Within ωB97M-V/SMD//B3LYP-D4, the aqueous cleavage of the Sn-O bond of Sn(OH)-OSnOH (a cluster model of SnO) by water (3 further explicit waters, in pure water, hydrolysis) (remark: this method missed its lab check; includes the metal's uptake of water; the metal may hold too few waters; forms with a further bridge, which can be much lower, were left out) is found to have an electronic energy of the entrance-channel complex relative to the separated-reactant asymptote of -133.9 kJ/mol and an electronic energy of the post-reaction complex with respect to the separated reactants of -106.5 kJ/mol. the aqueous cleavage of the Si-B bond of SiH2(OH)-BH3⁻ (a cluster model of boron-doped silicon) by water (helped by NH3) (extra explicit H2O: 3, etchant: 1 mol/L, pathway: direct, no adduct) was studied in ωB97M-V/SMD//B3LYP-D4 (remark: this method missed its lab check), where its electronic energy of the entrance-channel complex relative to the separated-reactant asymptote equals -34.4 kJ/mol, its electronic energy of the first transition state relative to the separated reactants (2 H transfers) equals 97.8 kJ/mol, its E(Int) − E(separated reactants), bond intact equals -0.4 kJ/mol, its electronic energy of the second transition state relative to the separated reactants (Si-O forms, Si-B breaks and 2 H transfers) equals 3.5 kJ/mol and its electronic energy of the post-reaction complex with respect to the separated reactants equals -129.4 kJ/mol.